Calculated properties

[transition-state theory on HSE06-D3(BJ)//r2SCAN+rVV10] hydroxylated monoclinic ZrO2 (-111) surface with a bridging OH density of 4.5 nm⁻², reaction Ru(acac)2(CO)2 → Ru(acac)(CO)2* + acac* (Ru(acac)2(CO)2 = bis(acetylacetonato)dicarbonylruthenium), at a gas pressure of 10 Pa, in a 1.33 nm² simulation cell (remark: r2SCAN+rVV10 missed its lab check on sticking probabilities; a higher saddle may lie on the way): log10 of the rate constant of the reverse reaction in s⁻¹ at 250 °C = 0.2
[transition-state theory on r2SCAN+rVV10] clean (110) surface of molybdenum, reaction C4H10O3P* → C4H10O2P* + O* at a full inhibitor layer of butylphosphonic acid (bound by BuPO3H2 → PC4H10O3* + ½ H2; 5.9 per nm²), 1.54 nm² periodic slab model (remark: this method missed its lab check on layers' densities and losses; a structure isn't fully relaxed; other bonds change too; the products may lie far above their lowest places; with estimated vibrations): log10 of the rate constant of the reverse reaction in s⁻¹ at 250 °C = -2.8
[transition-state theory on rev-vdW-DF2//r2SCAN+rVV10] clean TiN (100) facet, reaction Mo(CO)6 → Mo(CO)5* + CO* at a full inhibitor layer of benzenethiol (bound by PhSH → C6H5S* + ½ H2; 2.8 per nm²), less one molecule per cell,, at a gas pressure of 10 Pa, in a 1.78 nm² simulation cell (remark: not checked against measurements; the inhibitors move aside, over an unknown barrier; with estimated vibrations): log10 of the rate constant of the reverse reaction in s⁻¹ at 250 °C = 5.1
[transition-state theory on optB88-vdW//r2SCAN+rVV10] amorphous HfO2 bearing 6.7 fluorine atoms per square nanometer, reaction [C2H6N]* + MoCl5 → Cl* + [C2H6N]MoCl4 at a full inhibitor layer of (dimethylamino)trimethylsilane (bound by SiMe3(NMe2) + F* → C2H6N* + SiC3H9F; 2.5 per nm²), at a gas pressure of 10 Pa, in a 1.19 nm² simulation cell (remark: not checked against measurements; an unconfirmed saddle; in the adsorbed product the ligand only bridges to the surface; one patch of a glass that a learned potential made; other bonds change too; the slab has a lower form; with estimated vibrations): log10 of the rate constant of the reverse reaction in s⁻¹ at 400 °C = 0.9
[transition-state theory on r2SCAN+rVV10] amorphous Al2O3 surface bearing 7.2 OH groups per nm², reaction acetone → acetone* (bound by its C and its O, with one of the surface's OH pulled off it and onto the C in the product's settled form), at a gas pressure of 10 Pa, in a 1.11 nm² simulation cell (remark: this method missed its lab check on sticking probabilities; a lower path may exist; one patch of a glass that a learned potential made; the slab has a lower form): log10 of the rate constant of the reverse reaction in s⁻¹ at 250 °C = 6.7
[transition-state theory on r2SCAN+rVV10] clean (110) surface of tungsten, reaction Hf(NMe2)4 → C8H23HfN4* + H* (by C-H scission; Hf(NMe2)4 = tetrakis(dimethylamido)hafnium) at a full inhibitor layer of pentanenitrile (bound by BuCN → C5H8N* + ½ H2; 2.7 per nm²), at a gas pressure of 10 Pa, in a 1.48 nm² simulation cell (remark: not checked against measurements; a product has no bond to the surface, and might desorb; with estimated vibrations): log10 of the rate constant of the reverse reaction in s⁻¹ at 250 °C = 10.3
[transition-state theory on optB88-vdW//r2SCAN+rVV10] clean (0001) surface of ruthenium, reaction Ru(acac)3 → C15H20O6Ru* + H* (by C-H scission; Ru(acac)3 = tris(acetylacetonato)ruthenium), at a gas pressure of 10 Pa, in a 1.57 nm² simulation cell (remark: r2SCAN+rVV10 missed its lab check on sticking probabilities): log10 of the rate constant of the reverse reaction in s⁻¹ at 250 °C = 5.6, log10 of the reaction probability at 250 °C = 0.0
[transition-state theory on r2SCAN+rVV10] amorphous WO3 with an OH density of 4.1 nm⁻², as a model of native W oxide, reaction C5H13O3Si* + H2 → C5H14O3Si + H* at a full inhibitor layer of trimethoxy(propyl)silane (bound by Si(nPr)(OMe)3 + H* → SiC5H13O2* + CH4O; 2.0 per nm²), at a gas pressure of 10 Pa, in a 1.46 nm² simulation cell (remark: this method missed its lab check on layers' densities and losses; one patch of a glass that a learned potential made; the reference surface relaxed to a lower form): log10 of the rate constant of the reverse reaction in s⁻¹ at 250 °C = 7.9, log10 of the reaction probability at 250 °C = -22.8
[transition-state theory on HSE06-D3(BJ)//r2SCAN+rVV10] GaN(0001) slab in which three of every four top gallium atoms carry OH and the fourth carries H2O, reaction O-H* + Hf(NMe2)4 → O-Hf(NMe2)3* + HNMe2 (with further changes of bonds; Hf(NMe2)4 = tetrakis(dimethylamido)hafnium), at a gas pressure of 10 Pa, in a 1.05 nm² simulation cell (remark: r2SCAN+rVV10 missed its lab check on sticking probabilities; a lower path may exist; a lower, reacted state exists; other bonds change too; the polar slab has an unscreened field; the slab has a lower form): log10 of the rate constant of the reverse reaction in s⁻¹ at 250 °C = -0.3
[transition-state theory on optB88-vdW//r2SCAN+rVV10] amorphous InGaZnO4 with 6.9 OH per nm², reaction O-H* + Hf(OtBu)4 → O-Hf(OtBu)3* + tBuOH (Hf(OtBu)4 = tetrakis(tert-butoxo)hafnium), 2.33 nm² cell, gas at 10 Pa (remark: r2SCAN+rVV10 missed its lab check on sticking probabilities; one patch of a glass that a learned potential made; the slab has a lower form): log10 of the rate constant of the reverse reaction in s⁻¹ at 250 °C = 12.9, log10 of the reaction probability at 250 °C = 0.0
[transition-state theory on r2SCAN+rVV10] clean (0001) surface of cobalt, reaction Ru(acac)3 → C15H20O6Ru* + H* (by C-H scission; Ru(acac)3 = tris(acetylacetonato)ruthenium), at a gas pressure of 10 Pa, in a 1.47 nm² simulation cell (remark: this method missed its lab check on sticking probabilities; a higher saddle may lie on the way; with estimated vibrations): log10 of the rate constant of the reverse reaction in s⁻¹ at 250 °C = 6.2, log10 of the reaction probability at 250 °C = 0.0
[transition-state theory on rev-vdW-DF2//r2SCAN+rVV10] bare NiSi(010), in the setting Pnma, whose b is the shortest axis, reaction [C4H9S]* + Hf(NMe2)4 → NMe2* + [C4H9S]Hf(NMe2)3 (Hf(NMe2)4 = tetrakis(dimethylamido)hafnium) at a full inhibitor layer of butanethiol (bound by BuSH → C4H9S* + H*; 4.4 per nm²), less one molecule per cell,, 1.13 nm² cell, gas at 10 Pa (remark: not checked against measurements; from a constrained structure, not a true saddle; other bonds change too; the reference layer relaxed to a lower form; the slab has a lower form; with estimated vibrations): log10 of the rate constant of the reverse reaction in s⁻¹ at 250 °C = -9.5
[transition-state theory on HSE06-D3(BJ)//r2SCAN+rVV10] a-Si3N4 with an areal density of 4.3 per nm² for NH2 and 4.3 per nm² for NH, reaction CCTBA → Co2(CO)5(C6H10)* + CO (CCTBA = dicobalt hexacarbonyl tert-butylacetylene), at a gas pressure of 10 Pa, in a 1.16 nm² simulation cell (remark: r2SCAN+rVV10 missed its lab check on sticking probabilities; a lower, reacted state exists; its edge-sharing tetrahedra may be unusually reactive; its electronic state is in doubt; one patch of a glass that a learned potential made; the reference surface relaxed to a lower form; the slab has a lower form): log10 of the rate constant of the reverse reaction in s⁻¹ at 250 °C = 7.6, log10 of the reaction probability at 250 °C = -7.6
[transition-state theory on r2SCAN+rVV10] wurtzite-structure (B4) CoO(0001) with 5.7 bridging OH per nm², standing in for the native oxide of cobalt, reaction SiMe2(NMe2)2 → SiMe2(NMe2)* + NMe2* (SiMe2(NMe2)2 = bis(dimethylamino)dimethylsilane), at a gas pressure of 10 Pa, in a 1.40 nm² simulation cell (remark: this method missed its lab check on sticking probabilities): log10 of the rate constant of the reverse reaction in s⁻¹ at 250 °C = 0.6
[transition-state theory on rev-vdW-DF2//r2SCAN+rVV10] amorphous SiO2 surface bearing 4.1 OH groups per nm², reaction O-H* + Mo(MeCp)(CO)2(NO) → O-Mo(CO)2(NO)* + MeCpH (Mo(MeCp)(CO)2(NO) = dicarbonyl(methylcyclopentadienyl)(nitrosyl)molybdenum) at a full inhibitor layer of (dimethylamino)trimethylsilane (bound by SiMe3(NMe2) + H* → SiC3H9* + C2H7N; 2.8 per nm²), less one molecule per cell,, at a gas pressure of 10 Pa, in a 1.45 nm² simulation cell (remark: not checked against measurements; from a constrained structure, not a true saddle; includes a rearrangement of the surface; one patch of a glass that a learned potential made; the slab has a lower form; with estimated vibrations): log10 of the rate constant of the reverse reaction in s⁻¹ at 250 °C = 8.9
[transition-state theory on r2SCAN+rVV10] bare Cu(100), reaction [C4H9S]* + MoCl5 → Cl* + [C4H9S]MoCl4 at a full inhibitor layer of butanethiol (bound by BuSH → C4H9S* + ½ H2; 5.9 per nm²), 1.01 nm² cell, gas at 10 Pa (remark: not checked against measurements; a lower path may exist; an inhibitor lifts off the surface, over an unknown barrier; each molecule is taken to wait as the bound ion; from a constrained structure, not a true saddle; includes a rearrangement of the surface; other bonds change too; the top may be a constrained point on the way into the layer; with estimated vibrations): log10 of the rate constant of the reverse reaction in s⁻¹ at 400 °C = 5.8, log10 of the reaction probability at 400 °C = -5.3
[transition-state theory on optB88-vdW//r2SCAN+rVV10] clean (111) surface of rhodium, reaction MoCl5 → MoCl4* + Cl* at a full inhibitor layer of butanethiol (bound by BuSH → C4H9S* + ½ H2; 7.0 per nm²), less one molecule per cell,, at a gas pressure of 10 Pa, in a 0.99 nm² simulation cell (remark: not checked against measurements; an inhibitor lifts off the surface, over an unknown barrier; each molecule is taken to wait as the bound ion; from a constrained structure, not a true saddle; includes a rearrangement of the surface; its electronic state is in doubt; r2SCAN+rVV10's magnetism here may be an artefact; the inhibitors move aside, over an unknown barrier; the reference layer relaxed to a lower form; the top may be a constrained point on the way into the layer; with estimated vibrations): log10 of the rate constant of the reverse reaction in s⁻¹ at 400 °C = -13.8, log10 of the reaction probability at 400 °C = -24.1
[transition-state theory on r2SCAN+rVV10] hydroxylated hexagonal La2O3(0001), with 10.0 OH per nm², reaction MoF6 → MoF5* + F*, 1.20 nm² cell, gas at 10 Pa (remark: this method missed its lab check on sticking probabilities; other bonds change too; the slab has a lower form; the surface has many forms, and lower ones may exist): log10 of the rate constant of the reverse reaction in s⁻¹ at 250 °C = 5.9